Calculated properties

CeINbO₄ (space group C2/m) by r2SCAN -> electric field gradient V_zz at Nb 11.7 ×10²¹ V/m², quadrupole asymmetry parameter for niobium 1, Nb quadrupolar coupling constant C_Q (absolute value) 90.3 MHz, highest-frequency Nb NQR line 13.8 MHz, electric field gradient V_zz at I 55.5 ×10²¹ V/m², quadrupole asymmetry parameter for iodine 0.44
RuSnTiV (space group F4̄3m) by r2SCAN -> Ti 3d PDOS at E_F (states/eV/Ti atom) 0.077, V 3d PDOS at E_F (states/eV/V atom) 0.045, Ru 4d PDOS at E_F (states/eV/Ru atom) 0.008, Sn 5s PDOS at E_F (states/eV/Sn atom) 0.002, Sn 5p PDOS at E_F (states/eV/Sn atom) 0.005
Cl₈Cu₂MoTl (space group P1̄) by r2SCAN+U+rVV10 -> formation energy per atom -0.92 eV per atom
AuCa₂Ni (space group Amm2) by r2SCAN -> Ca 3d PDOS at E_F (states/eV/Ca atom) 0.22, Ni 3d PDOS at E_F (states/eV/Ni atom) 0.39, Au 5d PDOS at E_F (states/eV/Au atom) 0.041